HSE06 predicts that trigonal NiCoMnMo₄B₇N₇SeS₇Cl₆ (space group P3) has a calculated band gap of 1.16 eV.

r2SCAN gives ScInN (space group P4/nmm) a volume per atom of 16.4 A^3/atom.

r2SCAN+rVV10 gives RuSF2 (space group Pc) (remark: the magnetic order is undecided) a magnetic moment per atom of 0.12 μB/atom.

r2SCAN gives trigonal CaY₂Ag₂O₅ (space group P3m1) a volume per atom of 16.1 A^3/atom.

r2SCAN+U predicts that a β-CrPO₄(1 1 1) slab (space group Cmcm) has a surface energy of 1.22 J m⁻².

r2SCAN+rVV10 gives SrPrCuSe3 (space group Pnma) a formation energy of -1.78 eV atom⁻¹.

r2SCANh gives monoclinic Cd₂(SeO₃)(SeO₄) (space group Cm) a magnetic moment per atom of 0.00 μB/atom.

r2SCAN predicts that trigonal V₂Mn₃Al (space group P-3m1) (ISPIN = 1) has a volume per atom of 11.7 A^3/atom.

r2SCAN predicts that rhombohedral BaZr(BO₃)₂ (space group R-3c) has a K_0 of 98 GPa.

Experiment gives BN (P63/mmc) a density of 2.25 g/cm³ (layered, graphite-like) and a cohesive energy of 6.6 eV per atom (hexagonal). r2SCAN+rVV10 predicts that h-BN has a density of 2.34 g cm⁻³ and a cohesion energy of 6.94 eV atom⁻¹.

r2SCAN gives Pt3Sb (space group Pm-3m) a density of 17.59 g cm⁻³, an energy above the convex hull of competing phases of 176 meV per atom, a cohesion energy of 4.98 eV atom⁻¹ and a DOS at the Fermi level of 1.13 per eV per atom.

r2SCAN predicts that CuBeAlWN4 (space group I-4) has a magnetic moment per atom of 0.00 μB/atom.

r2SCAN+rVV10 predicts that MnCuZnP2 (space group Immm) has a density of 6.16 g cm⁻³, an energy above the convex hull of competing phases of 279 meV per atom, a cohesion energy of 3.35 eV atom⁻¹ and a DOS at the Fermi level of 0.30 per eV per atom.

r2SCAN+rVV10 gives rhombohedral InGaSeS (space group R3m) a K_0 of 32 GPa.

r2SCAN+rVV10 gives monoclinic Gd₂SnO₄ (space group P2₁/c) a largest atomic magnetic moment of 6.86 μ_B, a saturation magnetization of 0.00 T and an energy advantage of parallel spin alignment over the best alternative arrangement of -4 meV per magnetic atom.

r2SCAN+rVV10 predicts that a triclinic AgSbSe(0 1 0) slab (space group P-1) has a surface energy of 0.40 J m⁻².